*IrF2 + *H → *IrF + *HF on Ir(111)
functional: r2SCAN+rVV10//rev-vdW-DF2
remark: this method puts whole depositions too far uphill
reaction energy with each species adsorbed separately: -0.14 eV

Cu⁻ + O channel of DEA to gaseous CuO
functional: B2GP-PLYP-D3(BJ)//ωB97X-D3(BJ)
remark: not checked against measurements
thermodynamic threshold energy at 0 K: 1.62 eV

elementary step Ta(CH3)3Cl2(ads) + H(ads) → Ta(CH3)2Cl2(ads) + CH4(ads) on the Si-terminated (10-12) surface of TaSi2
functional: rev-vdW-DF2
remark: this method missed its lab check
activation barrier with respect to the separately adsorbed reactants: 0.83 eV

wurtzite AlN (P63mc), C on Al's site, charge -2, spin 1/2, about Cs symmetry, nucleus: Al with 4 N at 1.83 to 1.91 Å, 4.39 Å from the atom with the most spin
functional: PBEsol on HSE06 geometries
remark: this charge is never the stable one; the isotropic part lacks core polarization
a_iso(²⁷Al): 8.90 MHz
axial part b of the aluminum-27 hyperfine interaction (A∥ = A_iso + 2b): 0.76 MHz

amorphous mixed oxide of indium, gallium and zinc in the atomic proportions 10:1:1, O atom (bonded to 4 In; 3.37 Å from the defect) at an O vacancy holding one H (charge -1; as H on metal; the missing O was bonded to 4 In; nearest metals In at 2.2 Å, In at 2.4 Å, In at 2.5 Å, In at 2.6 Å and In at 2.6 Å)
functional: LAK on r2SCAN geometries
remark: such values missed their lab check; a learned potential made the glass; it may ionize in a larger cell; metals trap two of the electrons, and in HSE06 such forms are almost never as stable as charge +1
C_Q(¹⁷O): -2.06 MHz

the aqueous cleavage of the Ge-Si bond of GeH(SiH3)(OH)-SiH3 (a cluster model of SiGe) by F⁻, 3 further explicit waters, etchant at 1 mol/L, direct path with no adduct
functional: PBE0-D3(BJ)/SMD//B3LYP-D4
remark: this method missed its lab check; the change with temperature is unreliable; ωB97M-V's barriers for Ge and SiGe are far above those from measured etch rates
lg(k/s⁻¹) per bond from Eyring theory at 80 °C and c(etchant) = 1 mol/L: -9.2

vanadium occupying one W lattice site in 2H-WSe2 (free-standing monolayer, ε_xx = ε_yy = +2%)
functional: rev-vdW-DF2
remark: not checked against measurements
E_f(q=0), references bcc V and bcc W: -0.20 eV

ferroelectric orthorhombic ZrO2, Se_O, Wyckoff 4a site, coordinated by 3 Zr and 1 O, mean neighbour distance 2.23 Å
functional: r2SCAN with HSE06 band edges
remark: a further charge may be stable
highest stable charge q: 4 e
lowest thermodynamically stable charge state: 0.00 e

adsorbate-free Ge(001)-(2×1) strained biaxially by −3.0% in the surface plane, neutral As atom on Ge's site, in-plane supercell area 1.20 nm²
functional: RPBE//r2SCAN+rVV10
remark: r2SCAN+rVV10 missed its lab check
layer-9-to-layer-6 segregation energy, negative values favour segregation: -0.13 eV

gaseous Cu(dmap), name: (1-dimethylamino-2-propoxo)copper
functional: binary-encounter-Bethe (BEB) theory on Hartree-Fock orbitals with an ωB97M-V threshold
remark: not checked against measurements; its ionization threshold is unsure; Hartree-Fock's electronic state may differ from DFT's
total electron ionization cross section at 8 eV: 0.0847 Å²
total electron ionization cross section at 10 eV: 0.415 Å²
total electron ionization cross section at 12 eV: 0.917 Å²
total electron ionization cross section at 15 eV: 2.13 Å²
total electron ionization cross section at 20 eV: 5.49 Å²
total electron ionization cross section at 30 eV: 11.2 Å²

the aqueous cleavage of the Si-N bond of SiF3-NH2 (a cluster model of silicon nitride) by HF2⁻, 3 further explicit waters, etchant at 1 mol/L, associative path
functional: LC-ωPBE-D3(BJ)/SMD//B3LYP-D4
remark: this method missed its lab check; the change with temperature is unreliable; another path, with a much lower barrier, may be taken instead; ωB97M-V's Si-N barriers are far below those from measured etch rates
lg(k/s⁻¹) per bond from Eyring theory at 80 °C and c(etchant) = 1 mol/L: 5.0

Al/Rh-terminated RhAl(110) with adsorbed CH3N(C)CH3
functional: optB88-vdW//rev-vdW-DF2
remark: the same calculation in rev-vdW-DF2 missed its lab check
E_form (ref. CH4(g), NH3(g), H2(g)): 2.79 eV